When monoclinic CsNb(PO4)2(0 0 1) surface (C2/m) (terminated by a half layer of Cs over O, from the bulk band edges) is calculated with HSE06, the electron affinity (EA) is 2.41 eV. When F on O's site next to Y on Hf's site in HfSiO4 (I41/amd) is calculated with HSE06 (remark: the host may rearrange around F_O–Y_Hf(-2); the host may rearrange around F_O(-1)), the binding energy E_b (n-type limit, E_F = E_c, energy released on pairing) is -0.11 eV. When La on Li's site in ferroelectric LiNbO3 (R3c) (in the growth that favours it most) is calculated with r2SCAN with HSE06 band edges (remark: further charges may be stable), the defect formation energy ΔH_D,q (q = +3, E_F = E_V) is -6.56 eV and the defect formation energy ΔH_D,q (q = +2, E_F = E_V) is -5.82 eV. When monoclinic C5H5AgN2O2 (P21/c) is calculated with HSE06, the calculated energy band gap of an isolated layer is 4.87 eV. We ran r2SCAN on monoclinic Pd7Ga3(0 1 0) surface (C2/m) (terminated by Pd7Ga3 over Pd7Ga3) and found that its surface energy γ is 1.55 J/m². When Ga_Si in monoclinic NaSi (sodium silicide) (C2/c) (crystallographic site 8f, atomic coordinates (0.06, 0.2, 0.69)) is calculated with HSE06, the (+1/0) CTL above the VBM is 0.35 eV, the donor ionization energy (+1/0) is 1.33 eV, the acceptor ionization energy (0/-1) is 0.69 eV and the (0/-1) CTL below the CBM is 0.99 eV. We ran r2SCAN with HSE06 band edges on V_Zn in LiNbO3-type zinc metagermanate (R3c) (in the growth limit that most favours this defect) and found that its defect formation energy ΔH_D,q (q = +2, E_F = E_V) is 2.81 eV, its defect formation energy ΔH_D,q (q = +1, E_F = E_V) is 3.34 eV, its defect formation energy ΔH_D,q (q = -1, E_F = E_V) is 5.05 eV and its defect formation energy ΔH_D,q (q = -2, E_F = E_V) is 6.29 eV. We ran r2SCAN on hexagonal BaFeO3(10-11) surface (terminated by BaO over Fe) and found that its WF is 2.92 eV. We ran r2SCAN on the (100) surface of PrCoSb2 (P4/nmm) (ending in PrCoSb2 over PrCoSb2) and found that its azimuthally averaged tensile surface stress is 0.5 N/m. When the (1 0 1) facet of monoclinic ZrS3 (zirconium trisulfide) (P21/m) (terminated by S over ZrS, S and S) is calculated with r2SCAN+rVV10, the perpendicular relaxation of the outermost sulfur atoms away from the slab's central plane is -0.08 Å. We ran HSE06 on the F_O–N_O center in zircon (ZrSiO4) (remark: the host may rearrange around F_O–N_O(-2)) and found that its defect magnetic moment μ in the q = -2 state is 0 μ_B. When V_Zn in monoclinic Zn3Mo2O9 (P21/m) (2e Wyckoff site, (x, y, z) = (0.1, 0.25, 0.76)) is calculated with r2SCAN with HSE06 band edges, the E_ZPL (electron capture, initial charge -1) is 2.75 eV, the relaxation energy for electron capture in charge state -1 is 0.75 eV, the mean phonon energy ħω for electron capture at q = -1 is 57 meV, the lower-bound estimate of the Huang–Rhys parameter S for electron trapping in charge state -1 is 13.3, the configuration-coordinate crossing-point barrier for electron capture by the -1 charge state is 1.32 eV and the emission peak energy for radiative electron capture in charge state -1 is 1.99 eV. We ran r2SCAN on the F_O–V_Ge center in rutile germanium dioxide (P42/mnm) (remark: the host may rearrange around F_O–v_Ge(0); F_O–v_Ge can rearrange into a lower defect) and found that its (0/-2) CTL above the VBM is 0.43 eV. When hexagonal Zn4InGaO7(0001) surface (P63/mmc) (terminated by a half layer of GaO over O, from the bulk band edges) is calculated with HSE06, the electron affinity (EA) is 4.34 eV. When Ag_i in α-magnesium silver antimonide is calculated with HSE06, the (+1/0) CTL above the VBM is 0.30 eV and the donor ionization energy (+1/0) is 0.00 eV. We ran r2SCAN on the (110) surface of Ca2Pt6B (Fm-3m) (ending in 2 Pt over Ca2Pt2B) and found that its perpendicular relaxation of the outermost platinum atoms away from the slab's central plane is -0.20 Å.